{"formula": "Rh2Cu", "sg": "P-3m1", "case": "point defect Co_Cu, sublattice concentration 1/9", "xc": "HSE", "remark": "doubtful: the cells may be in different spin or electronic states, so their differences needn't come from the stated change", "substitution energy [eV]": -1.09}
{"formula": "GdIrIn", "sg": "P31m", "case": "Ni substituting for Ir (next to 6 Gd and 3 In), 1 in 9", "xc": "GGA-PBEsol", "substitution energy [eV]": 0.57}
{"formula": "Hf5Te4", "sg": "I4/m", "case": "point defect Sn_Hf (13-fold site), sublattice concentration 1/15", "xc": "r2SCAN+rVV10+SOC", "remark": "doubtful: it includes the strain energy of another functional's geometry", "substitution energy [eV]": 2.06}
{"formula": "FeAl6", "sg": "Cmcm", "case": "point defect Na_Al (site 2 of 3), sublattice concentration 1/24", "xc": "r2SCAN+rVV10", "substitution energy [eV]": 1.49}